* rutile SnO₂ [P4₂/mnm], Ti-for-Sn substitution, charge +1, spin 1/2, about C2v symmetry, nucleus: Sn with 6 O at 2.02 to 2.20 Å, 2.2 Å from the atom with the most spin, mean of 2 alike: r2SCAN on HSE06 geometries atomic spin population (Voronoi partitioning) -0.007 electrons
* layered hexagonal (held flat) AlN with In on 33.3% of the cation sites, clamped to the wurtzite phase's (0001) plane at +3% biaxial strain, one quasi-random Al32In16N48 cell: HSE06 on r2SCAN+rVV10 geometries (remark: not checked against measurements) valence band maximum relative to that of the wurtzite film, aligned at the anions 0.64 eV, bottom of the conduction band relative to that in the wurtzite film after aligning at the anion sites 0.48 eV